First-principles data

Formula; Space group; Theory; Remark; Mean electron mass [m_e]
CsIBr6; P-1; MGGAC; doubtful; 1.07